Simulation summary

InBNSb (space group R3m) / PBE / calculated band gap: 0.00 eV
CsRbCl2 (space group P4/mmm), -1% biaxial strain in the (001) plane / RPBE (remark: doubtful) / directional harmonic mean hole mass ⟨1/mh*⟩⁻¹: 1.693 m₀
monoclinic manganese cobalt nickel phosphide Mn2CoNiP2 (space group P2_1/m, no. 11), +1.5% shear strain between [001] and [010] / PBEsol / DOS near EF (about ±0.4 eV): 0.585 states/eV per atom / DOS spin polarization near EF: -40.77 % / maximum site-projected spin moment: 2.364 μ_B / strain-induced change in total energy: 0.879 meV atom⁻¹ / shear stress σs: 1.723 GPa
rhombohedral scandium bismuth gallium oxide ScBi2GaO6 (space group R3, no. 146), -1% uniaxial strain along [0001] / MACE-MPA-0 (machine-learned potential) / volume: 13.4 Å^3/atom
monoclinic bismuth scandium iron oxide Bi2ScFeO6 (space group Cm, no. 8) / PBE / total magnetic moment per atom: 0.50 Bohr magnetons per atom
Ni2Cu3 (space group C2/m) / LDA (remark: doubtful) / DOS near EF (about ±0.2 eV): 0.770 states/eV per atom
trigonal scandium aluminum gallium nitride ScAlGaN3 (space group P3m1, no. 156) / PBEsol / enthalpy of formation: -1.17 eV atom⁻¹
geikielite (MgTiO3) (space group R-3) / r2SCAN / C33: 283.1 GPa / C44: 85.75 GPa